Calculated properties

PBEsol on HSE06 geometries gives a defect pair of a Fe interstitial and a substitutional Au atom in c-Si (charge 0, spin 3/2, about Cs symmetry, nucleus: Si with 4 Si at 2.35 to 2.41 Å and 1 Fe at 2.64 Å, 2.64 Å from the atom with the most spin) (remark: another electronic state than HSE06's; not a gapped ground state in this method; the isotropic part lacks core polarization) an isotropic part of the ²⁹Si hyperfine tensor of -2.15 MHz and a ²⁹Si anisotropic HFCC A_aniso (A∥ = A_iso + 2A_aniso) of -1.10 MHz.
PBEsol on HSE06 geometries predicts that Cl on C's site next to Sc on Si's site in 4H-SiC in P63mc (4H polytype, charge +1, spin 1/2, on the quasi-cubic site of C and the quasi-cubic site of Si, about Cs symmetry, nucleus: Si with 4 C at 1.87 to 1.90 Å, 3.15 Å from the atom with the most spin, mean of 2 alike) (remark: the isotropic part lacks core polarization) has an isotropic part of the ²⁹Si hyperfine tensor of -31.0 MHz and a ²⁹Si anisotropic HFCC A_aniso (A∥ = A_iso + 2A_aniso) of -1.39 MHz.
DD-PBE0 on HSE06 geometries gives a defect pair of Si-site Hf and Si-site C in beta-Si3N4 (charge -1, spin 1/2, about Cs symmetry, nucleus: Si with 4 N at 1.73 to 1.78 Å, 2.89 Å from the atom with the most spin, mean of 2 alike) (remark: the isotropic part lacks core polarization) an isotropic part of the ²⁹Si hyperfine tensor of -42.7 MHz and a ²⁹Si anisotropic HFCC A_aniso (A∥ = A_iso + 2A_aniso) of -3.20 MHz.
PBEsol on HSE06 geometries predicts that Ti on Hf's site next to Y on Hf's site in HfSiO4 in I41/amd (charge 0, spin 1/2, about C1 symmetry, nucleus: Si with 4 O at 1.61 to 1.67 Å, 3.22 Å from the atom with the most spin) (remark: the isotropic part lacks core polarization) has an isotropic part of the ²⁹Si hyperfine tensor of 12.4 MHz and a ²⁹Si anisotropic HFCC A_aniso (A∥ = A_iso + 2A_aniso) of -0.61 MHz.